Computed values

Crystal; Symmetry; Case; Theory; Result
Pt3TeS5; Cm, monoclinic; [010] axis strained by +3%, remaining dimensions unchanged; r2SCAN+D3(BJ); "average distance from each atom to its closest neighbor 2.421 Å; shortest center-to-vertex distance in the Pt coordination polyhedron 2.364 Å; longest Pt–neighbour distance in the first coordination sphere 2.633 Å"
ordered MoS0.5SeTe0.5; P3m1, trigonal; with the lattice vectors of Hf2SSe2Te; r2SCAN+rVV10; "average distance from each atom to its closest neighbor 2.591 Å; mean radius of the first coordination shell around the molybdenum site 2.551 Å"
Y3Ir2Zn; P4/mmm; on the lattice of Y3Ir2Au; r2SCAN meta-GGA; "average distance from each atom to its closest neighbor 2.976 Å; ⟨dNN⟩ (Zn site, 14-fold coordination) 3.274 Å"
K2MgTe2; Ibam, orthorhombic; with the lattice vectors of K2CdTe2; r2SCAN meta-GGA; "average distance from each atom to its closest neighbor 3.104 Å; ⟨dNN⟩ (Mg site, 4-fold coordination) 2.815 Å"